Relaxed structures from a DFT study of these cases:
- H2O adsorbed on a full inhibitor layer of acetic acid (bound by AcOH → C2H3O2* + H*; 3.2 per nm²) on bare C54-TiSi2(001)
- the reaction C2H3O2* + H2O → AcOH + OH* at a full inhibitor layer of acetic acid (bound by AcOH → C2H3O2* + H*; 3.2 per nm²) on bare C54-TiSi2(001)

They can include metastable forms and reference structures, such as a clean host or a free molecule. Learned potentials proposed many of the starting structures, and made any amorphous part.

A slab (C10H22O11Si64Ti32), relaxed in r2SCAN+rVV10 with the first 48 atoms held:
139
Lattice="12.5473 0 0 -1.763 12.492 0 0 0 27.5" pbc="T T F"
Si 4.962 0.254 6
Ti 2.242 0.781 6
Si 12.07 1.307 6
Si 9.447 1.816 6
Ti 6.727 2.342 6
Si 4.008 2.869 6
Si 1.384 3.377 6
Ti 11.212 3.904 6
Si 8.493 4.43 6
Si 5.869 4.939 6
Ti 3.15 5.465 6
Si 0.43 5.992 6
Si 10.354 6.5 6
Ti 7.634 7.027 6
Si 4.915 7.553 6
Si 2.292 8.062 6
Ti -0.428 8.588 6
Si 9.4 9.115 6
Si 6.776 9.623 6
Ti 4.057 10.15 6
Si 1.338 10.676 6
Si -1.286 11.184 6
Ti 8.542 11.711 6
Si 5.822 12.238 6
Ti 0 0 8.127
Si 9.828 0.527 8.127
Si 7.204 1.035 8.127
Ti 4.485 1.562 8.127
Si 1.765 2.088 8.127
Si 11.689 2.596 8.127
Ti 8.97 3.123 8.127
Si 6.25 3.65 8.127
Si 3.627 4.158 8.127
Ti 0.907 4.684 8.127
Si 10.735 5.211 8.127
Si 8.112 5.719 8.127
Ti 5.392 6.246 8.127
Si 2.673 6.773 8.127
Si 0.049 7.281 8.127
Ti 9.877 7.808 8.127
Si 7.158 8.334 8.127
Si 4.534 8.842 8.127
Ti 1.815 9.369 8.127
Si -0.905 9.896 8.127
Si 9.019 10.404 8.127
Ti 6.299 10.931 8.127
Si 3.58 11.457 8.127
Si 0.956 11.965 8.127
Si 5.446 2.613 10.25
Si -0.064 3.641 10.247
Si 6.316 7.311 10.249
Ti 3.585 7.827 10.246
Si 5.404 9.917 10.237
Si 7.2 12.006 10.25
Si 3.543 0.5 10.327
Si 0.951 0.972 10.286
Ti 10.766 1.561 10.261
Si 8.059 2.09 10.271
Ti 2.693 3.124 10.26
Si 9.856 4.153 10.262
Ti 7.156 4.709 10.251
Si 4.434 5.276 10.305
Si 1.86 5.732 10.303
Ti 11.65 6.186 10.347
Si 8.941 6.738 10.256
Si 0.841 8.36 10.294
Si 10.828 8.833 10.324
Ti 8.069 9.341 10.347
Si 2.809 10.398 10.276
Ti 0.032 10.909 10.315
Si 9.803 11.477 10.252
Ti 6.281 0.032 10.354
Si 3.406 1.848 12.328
Ti 0.472 2.295 12.334
Si 7.492 3.358 12.294
Si 1.961 4.396 12.322
Si 10.876 7.485 12.332
Si 7.493 10.872 12.32
Si 11.228 0.292 12.401
Si 10.452 2.932 12.351
Ti 4.915 3.951 12.366
Ti 9.301 5.393 12.435
Si 6.656 6.022 12.371
Si 4.303 6.818 12.43
Ti 5.929 8.681 12.424
Si 3.297 9.2 12.37
Si 0.907 9.716 12.42
Ti 10.071 10.116 12.449
Si 5.025 11.082 12.448
Si -0.796 12.032 12.376
Ti 8.627 0.86 12.537
Si 5.836 1.498 12.521
Ti 1.29 7.037 12.467
Si 8.5 7.844 12.495
Ti 2.481 11.754 12.545
Si -0.474 4.771 12.612
H 8.271 4.079 13.442
O 2.12 1.609 13.476
H 11.746 1.573 13.495
H 9.679 2.213 13.515
O 3.248 4.625 13.492
H 6.108 4.921 13.518
O -0.43 7.745 13.507
O 4.248 11.7 13.903
C 1.923 0.17 13.965
C 3.365 6.056 13.972
C -0.193 9.175 13.965
O 11.146 9.802 14
H -0.539 5.133 14.095
O 2.105 6.554 14.122
O 1.383 12.09 14.091
C 6.402 0.596 14.188
O 7.785 0.669 14.227
O 8.495 8.191 14.384
O 6.332 8.715 14.458
O 9.601 5.641 14.65
H 10.561 5.514 14.772
H 9.419 6.576 14.851
C 7.422 8.521 15.028
H 0.302 0.868 15.211
H 5.068 5.581 15.229
C 1.207 0.266 15.287
C 4.085 6.046 15.298
H 1.338 8.455 15.296
C 0.458 9.096 15.32
H 4.704 0.9 15.47
C 5.787 1.02 15.495
H 4.204 7.077 15.632
H 0.757 10.098 15.629
H -0.833 11.757 15.616
H 6.036 2.067 15.681
H 1.882 0.717 16.019
H 3.47 5.502 16.019
H -0.262 8.691 16.036
H 6.202 0.411 16.303
C 7.548 8.658 16.508
H 8.408 9.286 16.742
H 7.736 7.674 16.944
H 6.64 9.077 16.929

A slab (C10H22O11Si64Ti32), relaxed in r2SCAN+rVV10 with the first 48 atoms held:
139
Lattice="12.5473 0 0 -1.763 12.492 0 0 0 27.5" pbc="T T F"
Si 4.962 0.254 6
Ti 2.242 0.781 6
Si 12.07 1.307 6
Si 9.447 1.816 6
Ti 6.727 2.342 6
Si 4.008 2.869 6
Si 1.384 3.377 6
Ti 11.212 3.904 6
Si 8.493 4.43 6
Si 5.869 4.939 6
Ti 3.15 5.465 6
Si 0.43 5.992 6
Si 10.354 6.5 6
Ti 7.634 7.027 6
Si 4.915 7.553 6
Si 2.292 8.062 6
Ti -0.428 8.588 6
Si 9.4 9.115 6
Si 6.776 9.623 6
Ti 4.057 10.15 6
Si 1.338 10.676 6
Si -1.286 11.184 6
Ti 8.542 11.711 6
Si 5.822 12.238 6
Ti 0 0 8.127
Si 9.828 0.527 8.127
Si 7.204 1.035 8.127
Ti 4.485 1.562 8.127
Si 1.765 2.088 8.127
Si 11.689 2.596 8.127
Ti 8.97 3.123 8.127
Si 6.25 3.65 8.127
Si 3.627 4.158 8.127
Ti 0.907 4.684 8.127
Si 10.735 5.211 8.127
Si 8.112 5.719 8.127
Ti 5.392 6.246 8.127
Si 2.673 6.773 8.127
Si 0.049 7.281 8.127
Ti 9.877 7.808 8.127
Si 7.158 8.334 8.127
Si 4.534 8.842 8.127
Ti 1.815 9.369 8.127
Si -0.905 9.896 8.127
Si 9.019 10.404 8.127
Ti 6.299 10.931 8.127
Si 3.58 11.457 8.127
Si 0.956 11.965 8.127
Si 5.445 2.612 10.249
Si -0.066 3.643 10.247
Si 6.317 7.313 10.249
Ti 3.585 7.829 10.244
Si 5.405 9.918 10.238
Si 7.2 12.005 10.246
Si 3.542 0.499 10.327
Si 0.95 0.973 10.285
Ti 10.766 1.562 10.262
Si 8.062 2.085 10.264
Ti 2.694 3.124 10.26
Si 9.856 4.159 10.259
Ti 7.154 4.711 10.253
Si 4.433 5.278 10.305
Si 1.861 5.733 10.302
Ti 11.651 6.188 10.343
Si 8.941 6.736 10.259
Si 0.84 8.358 10.292
Si 10.832 8.821 10.335
Ti 8.069 9.341 10.348
Si 2.809 10.397 10.276
Ti 0.03 10.908 10.315
Si 9.802 11.475 10.255
Ti 6.281 0.031 10.353
Si 3.403 1.846 12.328
Ti 0.469 2.296 12.334
Si 10.452 2.937 12.342
Si 7.48 3.341 12.278
Si 1.964 4.393 12.322
Si 7.488 10.871 12.31
Si 11.225 0.292 12.402
Ti 4.91 3.95 12.364
Ti 9.289 5.385 12.445
Si 6.655 6.03 12.376
Si 4.296 6.818 12.428
Si 10.873 7.461 12.352
Ti 5.923 8.678 12.426
Si 3.299 9.2 12.371
Si 0.91 9.714 12.416
Si 5.022 11.082 12.449
Si -0.797 12.03 12.376
Ti 8.623 0.86 12.535
Si 5.829 1.492 12.521
Ti 1.295 7.036 12.467
Si 8.509 7.858 12.512
Ti 10.068 10.113 12.457
Ti 2.478 11.752 12.544
Si -0.466 4.783 12.598
H 8.234 4.092 13.431
O 2.116 1.608 13.476
H 11.745 1.582 13.499
H 9.679 2.223 13.516
O 3.247 4.623 13.494
H 6.096 4.926 13.516
O -0.421 7.745 13.508
O 4.253 11.701 13.907
C 1.921 0.168 13.965
C 3.358 6.056 13.972
C -0.185 9.176 13.962
O 11.158 9.807 13.997
H -0.525 5.161 14.079
O 2.096 6.545 14.128
O 1.382 12.09 14.093
C 6.401 0.599 14.189
O 7.784 0.682 14.233
O 8.531 8.352 14.294
O 6.337 8.708 14.458
O 9.62 5.482 14.666
H 10.596 5.528 14.743
C 7.471 8.632 14.975
H 9.369 4.654 15.091
H 0.297 0.861 15.209
H 5.068 5.593 15.224
C 1.205 0.265 15.288
C 4.083 6.052 15.295
H 1.347 8.458 15.294
C 0.467 9.098 15.318
H 4.698 0.887 15.468
C 5.779 1.021 15.494
H 4.2 7.085 15.626
H 0.765 10.099 15.627
H -0.828 11.755 15.621
H 6.013 2.073 15.674
H 1.878 0.722 16.018
H 3.473 5.507 16.02
H -0.254 8.692 16.033
H 6.201 0.422 16.306
C 7.67 8.87 16.432
H 8.452 9.62 16.566
H 8.027 7.949 16.897
H 6.745 9.194 16.898

A slab (C10H20O10Si64Ti32), relaxed in r2SCAN+rVV10 with the first 48 atoms held:
136
Lattice="12.5473 0 0 -1.763 12.492 0 0 0 27.5" pbc="T T F"
Si 4.962 0.254 6
Ti 2.242 0.781 6
Si 12.07 1.307 6
Si 9.447 1.816 6
Ti 6.727 2.342 6
Si 4.008 2.869 6
Si 1.384 3.377 6
Ti 11.212 3.904 6
Si 8.493 4.43 6
Si 5.869 4.939 6
Ti 3.15 5.465 6
Si 0.43 5.992 6
Si 10.354 6.5 6
Ti 7.634 7.027 6
Si 4.915 7.553 6
Si 2.292 8.062 6
Ti -0.428 8.588 6
Si 9.4 9.115 6
Si 6.776 9.623 6
Ti 4.057 10.15 6
Si 1.338 10.676 6
Si -1.286 11.184 6
Ti 8.542 11.711 6
Si 5.822 12.238 6
Ti 0 0 8.127
Si 9.828 0.527 8.127
Si 7.204 1.035 8.127
Ti 4.485 1.562 8.127
Si 1.765 2.088 8.127
Si 11.689 2.596 8.127
Ti 8.97 3.123 8.127
Si 6.25 3.65 8.127
Si 3.627 4.158 8.127
Ti 0.907 4.684 8.127
Si 10.735 5.211 8.127
Si 8.112 5.719 8.127
Ti 5.392 6.246 8.127
Si 2.673 6.773 8.127
Si 0.049 7.281 8.127
Ti 9.877 7.808 8.127
Si 7.158 8.334 8.127
Si 4.534 8.842 8.127
Ti 1.815 9.369 8.127
Si -0.905 9.896 8.127
Si 9.019 10.404 8.127
Ti 6.299 10.931 8.127
Si 3.58 11.457 8.127
Si 0.956 11.965 8.127
Ti 10.769 1.548 10.244
Si -0.065 3.648 10.25
Si 9.874 4.133 10.233
Si 6.319 7.309 10.247
Ti 3.588 7.828 10.248
Si 5.404 9.919 10.238
Si 9.805 11.471 10.246
Si 7.201 12.005 10.246
Si 3.539 0.51 10.332
Si 0.948 0.986 10.302
Si 8.051 2.096 10.272
Si 5.45 2.619 10.257
Ti 2.695 3.127 10.268
Ti 7.159 4.703 10.254
Si 4.427 5.277 10.313
Si 1.842 5.736 10.313
Ti 11.637 6.206 10.317
Si 8.937 6.744 10.251
Si 0.839 8.361 10.303
Si 10.841 8.838 10.33
Si 2.806 10.398 10.279
Ti 0.032 10.911 10.319
Ti 6.283 0.036 10.356
Ti 8.069 9.339 10.355
Si 3.404 1.856 12.342
Si 10.402 2.88 12.294
Si 7.547 3.393 12.33
Si 1.949 4.414 12.345
Si 10.859 7.475 12.35
Si 7.489 10.871 12.316
Si 11.221 0.288 12.398
Ti 0.43 2.323 12.363
Ti 4.928 3.955 12.38
Ti 9.371 5.391 12.369
Si 6.688 6.031 12.374
Si 4.32 6.806 12.426
Ti 5.93 8.68 12.427
Si 3.3 9.206 12.371
Si 0.913 9.712 12.422
Ti 10.074 10.124 12.45
Si 5.024 11.084 12.45
Si -0.793 12.039 12.376
Ti 8.61 0.858 12.534
Si 5.843 1.508 12.522
Si -0.589 4.796 12.495
Ti 1.224 6.998 12.486
Ti 2.478 11.759 12.548
Si 8.502 7.835 12.555
H 11.745 1.495 13.513
O 2.107 1.623 13.483
H 9.674 2.196 13.507
H 8.326 4.206 13.507
O 3.247 4.627 13.502
H 6.127 4.944 13.524
O -0.441 7.74 13.515
H 10.896 5.314 13.666
O 4.246 11.707 13.902
C 1.916 0.185 13.967
C 3.387 6.059 13.974
C -0.193 9.173 13.964
O 11.154 9.81 13.994
O 2.135 6.579 14.101
O 1.377 12.104 14.09
C 6.408 0.601 14.19
O 7.79 0.666 14.238
O 8.511 8.292 14.341
O 6.326 8.712 14.459
C 7.446 8.609 15
H 0.299 0.872 15.228
H 5.065 5.557 15.25
C 1.205 0.271 15.293
C 4.092 6.043 15.306
H 1.337 8.453 15.298
C 0.457 9.094 15.32
H 4.705 0.915 15.462
C 5.788 1.03 15.493
H 4.232 7.074 15.634
H 0.756 10.095 15.629
H -0.832 11.759 15.616
H 6.041 2.076 15.677
H 1.883 0.716 16.025
H 3.46 5.518 16.027
H -0.266 8.688 16.034
H 6.196 0.422 16.304
C 7.624 8.873 16.455
H 8.295 9.728 16.57
H 8.112 8.02 16.926
H 6.669 9.084 16.926

A slab (C8H18O9Si64Ti32), relaxed in r2SCAN+rVV10 with the first 48 atoms held:
131
Lattice="12.5473 0 0 -1.763 12.492 0 0 0 27.5" pbc="T T F"
Si 4.962 0.254 6
Ti 2.242 0.781 6
Si 12.07 1.307 6
Si 9.447 1.816 6
Ti 6.727 2.342 6
Si 4.008 2.869 6
Si 1.384 3.377 6
Ti 11.212 3.904 6
Si 8.493 4.43 6
Si 5.869 4.939 6
Ti 3.15 5.465 6
Si 0.43 5.992 6
Si 10.354 6.5 6
Ti 7.634 7.027 6
Si 4.915 7.553 6
Si 2.292 8.062 6
Ti -0.428 8.588 6
Si 9.4 9.115 6
Si 6.776 9.623 6
Ti 4.057 10.15 6
Si 1.338 10.676 6
Si -1.286 11.184 6
Ti 8.542 11.711 6
Si 5.822 12.238 6
Ti 0 0 8.127
Si 9.828 0.527 8.127
Si 7.204 1.035 8.127
Ti 4.485 1.562 8.127
Si 1.765 2.088 8.127
Si 11.689 2.596 8.127
Ti 8.97 3.123 8.127
Si 6.25 3.65 8.127
Si 3.627 4.158 8.127
Ti 0.907 4.684 8.127
Si 10.735 5.211 8.127
Si 8.112 5.719 8.127
Ti 5.392 6.246 8.127
Si 2.673 6.773 8.127
Si 0.049 7.281 8.127
Ti 9.877 7.808 8.127
Si 7.158 8.334 8.127
Si 4.534 8.842 8.127
Ti 1.815 9.369 8.127
Si -0.905 9.896 8.127
Si 9.019 10.404 8.127
Ti 6.299 10.931 8.127
Si 3.58 11.457 8.127
Si 0.956 11.965 8.127
Ti 10.772 1.547 10.237
Si 9.877 4.134 10.247
Si 8.964 6.738 10.238
Si 6.318 7.29 10.225
Si 5.389 9.922 10.231
Si 7.23 12.008 10.25
Si 3.548 0.494 10.328
Si 0.953 0.97 10.304
Si 8.047 2.098 10.268
Si 5.451 2.607 10.254
Ti 2.7 3.114 10.267
Si -0.063 3.644 10.25
Ti 7.164 4.693 10.257
Si 4.431 5.261 10.313
Si 1.849 5.726 10.313
Ti 11.648 6.203 10.32
Ti 3.601 7.812 10.255
Si 0.842 8.353 10.31
Si 10.836 8.845 10.341
Ti 8.053 9.381 10.335
Si 2.81 10.389 10.279
Ti 0.049 10.901 10.319
Si 9.799 11.463 10.266
Ti 6.3 0.026 10.364
Si 3.403 1.834 12.336
Si 10.393 2.867 12.294
Si 7.554 3.391 12.333
Si 1.946 4.396 12.343
Si 8.491 7.846 12.316
Ti 5.939 8.638 12.307
Si 11.207 0.291 12.383
Ti 0.428 2.309 12.356
Ti 4.922 3.929 12.377
Ti 9.357 5.405 12.402
Si 6.643 6.008 12.374
Si 10.889 7.481 12.364
Si 3.321 9.193 12.376
Si 0.928 9.694 12.429
Si -0.8 12.016 12.381
Ti 8.612 0.834 12.52
Si 5.84 1.486 12.523
Si -0.587 4.784 12.495
Si 4.314 6.806 12.458
Ti 1.221 6.971 12.487
Ti 10.073 10.096 12.528
Si 7.451 10.817 12.45
Si 5.044 11.048 12.47
Ti 2.486 11.744 12.552
H 11.757 1.489 13.502
O 2.105 1.603 13.473
H 9.678 2.163 13.506
H 8.327 4.198 13.522
O 3.243 4.595 13.501
H 6.098 4.941 13.53
O -0.422 7.715 13.54
H 10.899 5.3 13.671
O 8.332 10.277 13.892
O 4.245 11.687 13.905
C 1.918 0.167 13.966
C 3.388 6.018 13.984
C -0.156 9.154 13.99
O 2.137 6.546 14.096
O -1.355 9.779 14.058
O 1.382 12.091 14.089
C 6.419 0.58 14.189
O 7.802 0.638 14.234
H 8.435 10.969 14.562
H 0.296 0.845 15.224
C 1.212 0.259 15.294
H 5.056 5.52 15.279
C 4.071 5.982 15.327
H 1.413 8.435 15.282
C 0.528 9.068 15.328
H 4.722 0.903 15.467
C 5.806 1.013 15.494
H 0.825 10.071 15.634
H -0.803 11.747 15.634
H 6.064 2.058 15.676
H 4.178 7.005 15.691
H 1.885 0.728 16.017
H 3.439 5.424 16.023
H -0.174 8.654 16.057
H 6.214 0.405 16.306
